GFN1-xTB (tight binding) run on Al4PAs3 in P-43m, +2% uniaxial strain along [001] finished: elastic strain energy = 1.492 meV/atom, uniaxial normal stress (compression negative) = 1.150 GPa
PBE run on H2NiSeO5 in C2/c finished: E_f = -0.77 eV per atom